Simulation summary

rhombohedral Nb₂CSe₂ [R3̄m, rhombohedral], initialized in the C2/m phase
functional: optB88-vdW
density of states within about 0.2 eV of the Fermi level: 0.231 states/eV per atom
energy relative to the P-3m1 structure: 1.93 meV/atom

rhombohedral Sc₃Y₂Ga₂N₇ [R3m, rhombohedral]
functional: r2SCAN meta-GGA
hole mass (harmonic mean over directions): 0.600 m_e

orthorhombic CdMg₄SeTe₄ [Imm2, orthorhombic]
functional: DFT (PBEsol)
volume: 32.1 Å³/atom

monoclinic C₆H₄BBrO₂ [C2/c, monoclinic], (001)-plane biaxial strain: -1.5%
functional: TASK
remark: doubtful
hole mass (harmonic mean over directions): 3.377 m_e

cubic Ca₆Zn₂N [Fm3̄m, cubic], constrained to the Ca₆Mg₂N lattice
functional: r2SCAN meta-GGA
mean distance to the nearest neighbour: 2.708 Å
mean distance from the Zn site to its 12 nearest neighbours: 3.654 Å

rhombohedral Sc₄AgNi₂Zn [R3̄m, rhombohedral]
functional: DFT (PBEsol)
volume: 16.9 Å³/atom

orthorhombic beryllium silicon nitride [Pna2₁, orthorhombic], (001)-plane biaxial strain: -0.75%
functional: r2SCAN meta-GGA
mean electron mass: 0.47 m_e

tetragonal LaVO4 [I41/amd], -1% uniaxial strain along [100]
functional: SOGGA
energy relative to the unstrained cell: 0.965 meV/atom
uniaxial stress, positive in tension: -1.851 GPa